Computed values

r2SCAN+rVV10 shifted to the HSE06 gap run on KZnNpS3 [Cmcm] finished: refractive index at 589 nm (along a) = 2.82, refractive index at 589 nm (along b) = 2.23, refractive index at 589 nm (along c) = 2.48